DFT results

Within r2SCAN meta-GGA, hexagonal MgBeSi2C3 (#194) is found to have a volumetric mass density of 3.09 g cm⁻³, an energy relative to competing phases of 93 meV/atom and an E_coh of 5.52 eV atom⁻¹. Within r²SCAN+rVV10, rhombohedral Ba3Sc8In3S16 (#166) is found to have a volumetric mass density of 3.77 g cm⁻³, an energy relative to competing phases of 111 meV/atom, an E_coh of 5.20 eV atom⁻¹ and a density of states at the Fermi energy of 0.16 per eV per atom. orthorhombic LiMgMnIn12Ga2As16 (#42) was studied in r²SCAN+rVV10, where its volumetric mass density equals 5.34 g cm⁻³, its energy relative to competing phases equals 75 meV/atom, its E_coh equals 3.19 eV atom⁻¹ and its density of states at the Fermi energy equals 0.13 per eV per atom. Within r2SCAN meta-GGA, C11b TaNi2 is found to have a volumetric mass density of 12.82 g cm⁻³, an E_coh of 6.04 eV atom⁻¹ and a density of states at the Fermi energy of 0.391 per eV per atom. Within r2SCAN meta-GGA, orthorhombic In2Cr3O12 (#60) is found to have a volumetric mass density of 3.47 g cm⁻³, an energy relative to competing phases of -61 meV/atom and an E_coh of 4.69 eV atom⁻¹. Within r2SCAN meta-GGA, hexagonal Hf2Nb4Ge3C4 (#187) is found to have a volumetric mass density of 8.99 g cm⁻³, an energy relative to competing phases of 74 meV/atom, an E_coh of 6.83 eV atom⁻¹ and a density of states at the Fermi energy of 0.37 per eV per atom. triclinic CsAuSn15Te15 (#1) was studied in r2SCAN meta-GGA, where its volumetric mass density equals 6.23 g cm⁻³, its energy relative to competing phases equals 44 meV/atom and its E_coh equals 2.99 eV atom⁻¹. tetragonal Mg32V7MoO40 (#83) was studied in r²SCAN+U, where its volumetric mass density equals 4.07 g cm⁻³ and its energy relative to competing phases equals 51 meV/atom. Within r2SCAN meta-GGA, high-temperature lanthanum borate is found to have a volumetric mass density of 5.11 g cm⁻³, an energy relative to competing phases of 16 meV/atom and an E_coh of 7.06 eV atom⁻¹. Experimentally, it has a density of 5.06 g/cm³ (high-temperature monoclinic, directly measured density). Within r2SCAN meta-GGA, trigonal zinc nitride (Zn3N2) (#164) is found to have a volumetric mass density of 5.75 g cm⁻³, an energy relative to competing phases of 43 meV/atom and an E_coh of 2.78 eV atom⁻¹. When Zn3N2 (cubic, Ia-3) is measured, the density is 6.222 g/cm³. trigonal La10O10TeSe4 (#164) was studied in r2SCAN meta-GGA, where its volumetric mass density equals 6.25 g cm⁻³, its energy relative to competing phases equals 23 meV/atom and its E_coh equals 6.56 eV atom⁻¹. Within r²SCAN+rVV10, rhombohedral Y7SbI24 (#146) is found to have a volumetric mass density of 4.67 g cm⁻³, an energy relative to competing phases of 1 meV/atom and an E_coh of 3.59 eV atom⁻¹. Within rev-vdW-DF2, GeAs2Te4 (P63mc) is found to have a volumetric mass density of 6.17 g cm⁻³ and an energy relative to competing phases of 32 meV/atom. Measurements on GeAs2Te4 (trigonal, R-3m) find a density of 6.26 g/cm³ (X-ray density). orthorhombic CaY2HfSe6 (#31) was studied in r²SCAN+rVV10, where its volumetric mass density equals 6.12 g cm⁻³, its energy relative to competing phases equals 82 meV/atom and its E_coh equals 5.33 eV atom⁻¹. triclinic Cu2Si2O5 (#1) was studied in r²SCAN+U+rVV10, where its volumetric mass density equals 3.42 g cm⁻³. Within r2SCAN meta-GGA, orthorhombic ScGaGe (#63) is found to have a volumetric mass density of 5.62 g cm⁻³, an energy relative to competing phases of 54 meV/atom, an E_coh of 4.15 eV atom⁻¹ and a density of states at the Fermi energy of 0.39 per eV per atom.